Within r2SCAN+rVV10, SiH3(NMe2) adsorbed on bare cubic TaN(100), distorted (coverage 0.65 per nm², intact) (remark: the thin slab distorts; the surface is metastable, as it has a lower form) is found to have a d_min(N_ads-Ta_surf) of 2.41 Å, a d_min(H_ads-Ta_surf) of 1.98 Å, a d_min(Si_ads-N_surf) of 1.74 Å, a largest Si-H bond length change upon adsorption of 0.205 Å, a largest Si-N bond length change upon adsorption of 0.091 Å and a largest C-N bond length change upon adsorption of 0.032 Å.